Simulation summary

Within r²SCAN+SOC, Mo3RuCN (No. 5) is found to have an electronic density of states near the Fermi level (within about 0.4 eV) of 0.629 states/eV per atom. SrCd2GeSi (No. 42) was studied in r²SCAN+SOC, where its electronic density of states near the Fermi level (within about 0.4 eV) equals 0.274 states/eV per atom.